Simulation summary

Calculations on Mg5Bi2Se2 in I-42d with r2SCAN+rVV10 yield a shear modulus of elasticity of 17 GPa and an E-modulus of 46 GPa.
With r2SCAN, we obtain for titanium tin oxide (Ti3Sn2O8) in R-3m a shear modulus of elasticity of 23 GPa and an E-modulus of 56 GPa.
Calculations on NiSn(OH)6 in P21 with r2SCAN+U yield a shear modulus of elasticity of 54 GPa and an E-modulus of 129 GPa.
Calculations on niobium sulfide (NbS) in P-6m2 with r2SCAN yield a shear modulus of elasticity of 106 GPa and an E-modulus of 267 GPa.
With r2SCAN, we obtain for CaPdIn2 in Cmcm a shear modulus of elasticity of 29 GPa and an E-modulus of 76 GPa.
Calculations on strontium lanthanum antimonide (SrLa3Sb2) in P4/nmm with r2SCAN+rVV10 yield a shear modulus of elasticity of 28 GPa and an E-modulus of 70 GPa.
With r2SCAN+rVV10, we obtain for ordered Hg0.4Cd0.5Zn0.1Te0.2S0.8 in C2 a shear modulus of elasticity of 16 GPa and an E-modulus of 44 GPa.
With r2SCAN, we obtain for the Th-Pd-In compound Th6Pd16In7 in Fm-3m a shear modulus of elasticity of 35 GPa and an E-modulus of 96 GPa.
With r2SCAN, we obtain for NaSn2Sb2 in C2/m a shear modulus of elasticity of 15 GPa and an E-modulus of 39 GPa.
With LDA, we obtain for molybdenum nitride (Mo5N6) in P63/mcm a shear modulus of elasticity of 237 GPa and an E-modulus of 579 GPa.
Calculations on HfGeSi in Cmcm with r2SCAN yield a shear modulus of elasticity of 88 GPa and an E-modulus of 215 GPa.
With LDA, we obtain for Ca5Nb35C39 in P4/m a shear modulus of elasticity of 196 GPa and an E-modulus of 479 GPa.
With r2SCAN+rVV10, we obtain for cesium palladium telluride (Cs2PdTe2) in C2/m a shear modulus of elasticity of 8.6 GPa and an E-modulus of 23.2 GPa.
Calculations on chromium titanium oxide (CrTi17O36) in Cm with r2SCAN+U yield a shear modulus of elasticity of 63 GPa and an E-modulus of 172 GPa.
With r2SCAN, we obtain for YPt6O8 in Pm-3 a shear modulus of elasticity of 59 GPa and an E-modulus of 161 GPa.
With r2SCAN, we obtain for ordered ZrIn0.25Ga2.75 in I4/mmm a shear modulus of elasticity of 31 GPa and an E-modulus of 84 GPa.
Calculations on lead lanthanum selenide (PbLa2Se4) in I-42d with r2SCAN+rVV10 yield a shear modulus of elasticity of 29 GPa and an E-modulus of 76 GPa.
Calculations on RbMg6(BF4)F12 in P-1 with r2SCAN yield a shear modulus of elasticity of 32 GPa and an E-modulus of 80 GPa.
Calculations on Sc3AsSe2 in Immm with r2SCAN yield a shear modulus of elasticity of 53 GPa and an E-modulus of 132 GPa.
Calculations on GeIr2O6 in P-421m with r2SCAN yield a shear modulus of elasticity of 121 GPa and an E-modulus of 316 GPa.
With r2SCAN+rVV10, we obtain for RuSbI in P213 a shear modulus of elasticity of 70 GPa and an E-modulus of 171 GPa.
Calculations on lead hafnium oxide (Pb2HfO4) in P42/mbc with r2SCAN yield a shear modulus of elasticity of 16 GPa and an E-modulus of 44 GPa.
Calculations on TlIn11Hf2(BO3)14 in R-3 with r2SCAN yield a shear modulus of elasticity of 61 GPa and an E-modulus of 159 GPa.
Calculations on titanium vanadium oxide (TiV19O20) in P-1 with r2SCAN+U yield a shear modulus of elasticity of 94 GPa and an E-modulus of 241 GPa.
Calculations on lead zirconium oxide (Pb2ZrO6) in P42/mnm with r2SCAN yield a shear modulus of elasticity of 68 GPa and an E-modulus of 180 GPa.
Calculations on rhodium zirconium telluride (RhZr2Te6) in P-3m1 with r2SCAN yield a shear modulus of elasticity of 16 GPa and an E-modulus of 39 GPa.
Calculations on yttrium zirconium oxide (YZr4O9) in P1 with r2SCAN+rVV10 yield a shear modulus of elasticity of 81 GPa and an E-modulus of 213 GPa.
With r2SCAN+rVV10, we obtain for AuP5O13 in P21 a shear modulus of elasticity of 25 GPa and an E-modulus of 64 GPa.
Calculations on the Ta-Ni-Pd compound Ta2Ni5Pd in P4/mmm with r2SCAN yield a shear modulus of elasticity of 101 GPa and an E-modulus of 265 GPa.
Calculations on Sc4C2SCl in R-3m with r2SCAN yield a shear modulus of elasticity of 74 GPa and an E-modulus of 181 GPa.
Calculations on the La-Rh-Ga compound La4Rh7Ga6 in Im-3m with r2SCAN yield a shear modulus of elasticity of 39 GPa and an E-modulus of 105 GPa.
With PBEsol, we obtain for scandium hafnium titanium nitride (ScHf7TiN11) in Cm a shear modulus of elasticity of 124 GPa and an E-modulus of 318 GPa.